First-principles data

Task: estimate the r²SCAN ΔSCF on r²SCAN+rVV10 geometries result for a Cl atom (in CHCl3MoO2; bonded to Mo; Cl-Mo 2.29 Å; one of 2 alike) of the adsorbed product of the step O-MoCl4* + HCOOH → O-MoCl3(O2CH)* + HCl (earlier: MoCl5 binds at O-H and loses Cl as HCl) on α-cristobalite SiO2(101) with 4.9 Q³ silanols/nm² (coverage 0.61 × 10¹⁴ cm⁻²) (remark: its lab check passed, but had no case like this; the product may have lower forms).
Answer: Cl 2p3/2 binding energy (referenced to the vacuum level of the adsorbate-free surface, calibrated to one measured line) 204.84 eV

Task: estimate the r²SCAN ΔSCF on r²SCAN+rVV10 geometries result for a Cl atom (in ClSi; bonded to Si) of reacted SiH3Cl (split into ClSi (on Ru) and 3 × H (on Ru)) on adsorbate-free Ru (0001) facet (coverage 0.99 × 10¹⁴ cm⁻²) (remark: its lab check passed, but had no case like this; other products may be lower).
Answer: Cl 2p3/2 BE (vs. EF, one-point calibration to experiment) 199.14 eV